Calculated properties

monoclinic FeCaSrN2 in C2/m, -1.5% uniaxial strain along [100] | DFT (r2SCAN) | effective mass of electrons 1.10 m0
tetragonal In5RhHf in P4/mmm | PET-OMat-S (machine-learned potential) | VRH shear modulus G 28.76 GPa | Young's modulus (Voigt–Reuss–Hill average) 77.06 GPa | second-order elastic constant C11 127.3 GPa | second-order elastic constant C12 46.26 GPa | second-order elastic constant C13 67.07 GPa | second-order elastic constant C33 106.6 GPa
monoclinic AlMn3Te6 in Pm, at 1.5 GPa | DFT-PBEsol | maximum first-shell Te–neighbour separation r_max 2.828 Å | volumetric change -4.421 %
orthorhombic Pb3O4 in Pbam, at 6 GPa | DFT (LDA) | hole effective mass (harmonic mean over directions) 0.346 m0
rhombohedral H6VO3F3 in R3m | DFT-PBEsol | maximum spin magnetic moment on a single atom 1.843 μ_B | median ħω of optical transitions 10.45 eV
Cs2SnH5F in I4mm | DFT (LDA) | ΔH_f -0.66 eV/atom
tetragonal Rb2GeClBr5 in I4mm, +2.4% biaxial strain in the (001) plane, other dimensions held | hybrid DFT (HSE06) | theoretical minimum direct band gap 2.288 eV
orthorhombic MoNb2O8 in Cmm2, -3.6% uniaxial strain along [010] | hybrid DFT (HSE06) | theoretical minimum direct band gap 3.230 eV | strain energy per atom 17.61 meV atom⁻¹ | tension-positive uniaxial stress -10.93 GPa
monoclinic Y3AsS3 in Cm, on the lattice of In3AsS3 | hybrid DFT (HSE06) | E_onset (α = 10 μm⁻¹) 2.891 eV | 589 nm reflectivity 19.44 % | n at 589 nm 2.577 | Im(ñ) at 589 nm 0.000 | n at 193 nm 2.025 | Im(ñ) at 193 nm 1.533
orthorhombic Al6Co5Ag in Cmmm | DFT-PBEsol | incompressibility 172 GPa
δ′-Ti2N in I41/amd, -1.2% uniaxial strain along [001] | PBEsol+DMFT | largest local d moment surviving at long times in the paramagnet 0.074 μ_B | maximum short-time (τ = 0) d-shell moment 1.558 μ_B | quasiparticle mass enhancement factor m*/m_b 1.194
TiNbW2Al12 in Pmmm | DFT (r2SCAN) | a 3.804 Å | unit cell dimension b 7.622 Å | c lattice constant 8.396 Å | calculated density 5.677 g cm⁻³ | average nearest-neighbor distance ⟨d_NN⟩ 2.685 Å | shortest center-to-vertex distance in the Al coordination polyhedron 2.670 Å
Y2CoAgO6 in R-3 | BEEF-vdW | magnetization M 0.20 μ_B/atom
tetragonal Pd4Zr3P4 in I-42m | DFT (r2SCAN) | ΔH_f -0.91 eV/atom
HgZn4S2Se3 in R3m, -2.4% biaxial strain in the (10-10) plane, other dimensions held | hybrid DFT (HSE06) | theoretical E_g 1.97 eV
B19 PtMo, +1.5% biaxial strain in the (001) plane | DFT-PBEsol | average volume per atom 15.2 Å3/atom
YB12 in Fm-3m | PET-MAD-S 1.6 (machine-learned potential) | VRH shear modulus G 208.3 GPa | Young's modulus (Voigt–Reuss–Hill average) 466.4 GPa | second-order elastic constant C11 411.9 GPa | second-order elastic constant C12 100.7 GPa | second-order elastic constant C44 253.2 GPa | Poisson's ratio (Voigt–Reuss–Hill average) 0.120
orthorhombic Ru4Zr2HfGe4 in Immm | DFT (r2SCAN) | calculated density 9.693 g cm⁻³ | average nearest-neighbor distance ⟨d_NN⟩ 2.547 Å | a 3.920 Å | unit cell dimension b 6.959 Å | c lattice constant 13.26 Å | mean distance between the ruthenium site and the 10 closest atoms 2.735 Å
Bi8Te3 in R-3m, -0.5% biaxial strain in the (0001) plane | GFN1-xTB (tight binding) | average volume per atom 32.3 Å3/atom
rhombohedral GaCu2RhSc4 in R-3m | PET-OMat-S (machine-learned potential) | second-order elastic constant C44 38.35 GPa | Poisson's ratio (Voigt–Reuss–Hill average) 0.312 | longitudinal wave speed c_L in a polycrystal 5.124 km s⁻¹ | aggregate shear-wave velocity V_S 2.676 km s⁻¹ | Debye temperature from elastic constants 342.6 K
tetragonal ordered CuIn0.5Ga0.5Se2 in I-4 | DFT (r2SCAN) | second-order elastic constant C33 35.11 GPa | second-order elastic constant C44 4.85 GPa | Poisson's ratio (Voigt–Reuss–Hill average) 0.322 | longitudinal wave speed c_L in a polycrystal 2.834 km s⁻¹ | aggregate shear-wave velocity V_S 1.453 km s⁻¹ | Debye temperature from elastic constants 165.4 K
trigonal ordered AlP0.5As0.5 in P3m1 | MACE-MPA-0 (machine-learned potential) | frequency of the lowest Γ-point optical mode (negative values denote imaginary frequencies) 67.90 cm-1
monoclinic ordered K0.5Rb0.5CdIrCl6 in C2, +2% uniaxial strain along [100], other dimensions held | r2SCANh | theoretical minimum direct band gap 3.477 eV
Ir3CuAl6 in P3m1 | MACE-MPA-0 (machine-learned potential) | average volume per atom 15.7 Å3/atom